Task: estimate the PBEsol result for Sb<sub>3</sub>AsNb<sub>4</sub>O<sub>16</sub> (space group P1).
Answer: calculated minimum direct band gap 2.155 eV

Task: estimate the OFR2 result for Ca<sub>2</sub>SbAu (space group I4/mmm).
Answer: mean atomic volume 25.4 Å3/atom

Q: What does PBEsol give for Tl<sub>2</sub>HgSiSe<sub>4</sub> (space group I-42m) (+1.5% biaxial strain in the (100) plane)?
A: The total energy per atom referenced to zero strain is 2.070 meV/atom and the mean in-plane stress (negative in compression) is 0.830 GPa.

Task: estimate the r²SCAN result for K3GaP2O8 (space group C2/m).
Answer: static dielectric constant ε<sub>0</sub> 8.5